Compound  System  Theory  Remark  IR intensity gain per cell, expressed as a single line of equal peak height [km/mol]
Si0.5Ge0.5(100), with OH on each dimer's Si and H on its Ge, on alternate sides of the row  gain peak (mostly the Ge-H stretch of GeH bonded to three Si) in the infrared difference spectrum (after less before, reacting groups only, field normal to the surface, 20 cm-1 line width) of the step O-H* + HfCl4 → O-HfCl3* + HCl, 1.2 nm² cell  r2SCAN+rVV10  not checked against measurements; one random arrangement of the alloy; the product may have lower forms  16
amorphous SiO2 slab bearing 4.1 OH per square nanometer of surface  gain peak (mostly the O-H stretch of hydrogen-bonded OH bonded to Si) in the infrared difference spectrum (after less before, reacting groups only, field normal to the surface, 20 cm-1 line width) of the step O-H* + SiMe3Cl → O-SiMe2Cl* + CH4, supercell cross-section 1.5 nm²  r2SCAN+rVV10  not checked against measurements; one small patch, and a learned potential made the glass; the product may have lower forms  12
bare Ru(0001) surface  gain peak (mostly the umbrella of CH3 bonded to three Ru) in the infrared difference spectrum (after less before, reacting groups only, field normal to the surface, 20 cm-1 line width) of the step OMe* → O* + CH3* (earlier: OMe is adsorbed alone), supercell cross-section 1.0 nm²  r2SCAN+rVV10  not checked against measurements; the product may have lower forms  19
germanium (001) (clean, 2x1 reconstruction)  gain peak (mostly the antisymmetric deformation of CH3 bonded to Si) in the infrared difference spectrum (after less before, reacting groups only, field normal to the surface, 20 cm-1 line width) of the step SiH3CH3(g) → SiH2CH3* + H* (at the two atoms of one dimer (bare Ge and bare Ge)), supercell cross-section 2.6 nm²  r2SCAN+rVV10  not checked against measurements; the product may have lower forms  4.1